Computed values

1. GeAs4S8 in F-43m: DFT (r2SCAN) calculated slope of E_g versus the natural logarithm of volume -0.34 eV, calculated hydrostatic deformation potential of the lowest direct gap (dE/d ln V) -0.69 eV
2. SnTaNbO6 in Cm: DFT (r2SCAN) calculated slope of E_g versus the natural logarithm of volume 6.97 eV